Simulation summary

At the r²SCAN level, interstitial F at the coincidence interface of C54 TiSi2(001) with Ta-terminated WC-type TaN(0001) (1 solute atom/1.38 nm², supercell matching 7:19 surface cells, rotation θ = 4.2°, ε(TaN) = -1.2%, -1.8%, with a < b < c) (remark: not checked against measurements; an idealized interface, with no sites tried inside the TaN; the host has moments that may be an artifact; the conductor would break within itself first) shows a bulk-to-free-surface segregation energy of an interstitial solute, bulk TiSi2 to TaN fracture surface (negative ⇒ segregation favoured) of -4.94 eV.
According to r²SCAN, interstitial F at the coincidence interface of C54 TiSi2(001) with Si-terminated 3C-SiC(111) (1 solute atom/0.59 nm², supercell matching 3:7 surface cells, rotation θ = 10.7°, ε(SiC) = 1.6%, 1%, with a < b < c) (remark: not checked against measurements; an idealized interface, with no sites tried inside the SiC) has a free surface segregation energy, bulk TiSi2 interstitial site → TiSi2 fracture surface (negative when surface-bound) of -4.36 eV.
At the r²SCAN level, interstitial N at the coincidence interface of C54 TiSi2(001) with bcc Ta(110) (area per solute atom 1.18 nm², surface unit cell ratio 6:15, rotation angle 10.7°, Ta strain 1.6% and 0.2%, axis convention a < b < c) (remark: not checked against measurements; an idealized interface, with no sites tried inside the Ta; the conductor would break within itself first) shows a free surface segregation energy, bulk TiSi2 interstitial site → TiSi2 fracture surface (negative when surface-bound) of -2.53 eV.
According to r²SCAN, interstitial O at the coincidence interface of C54 TiSi2(001) with Ti-terminated TiN(111) (one solute atom per 1.38 nm², matched at 7:19 surface cells, rotated by 4.2°, TiN strained by -3.1% and -3.6%, with a the shortest axis and c the longest) (remark: not checked against measurements; an idealized interface, with no sites tried inside the TiN; may not be fully relaxed; the host has moments that may be an artifact; the interface was relaxed in a higher electronic state; the conductor would break within itself first) has a bulk-to-free-surface segregation energy of an interstitial solute, bulk TiSi2 to TiN fracture surface (negative ⇒ segregation favoured) of -4.46 eV.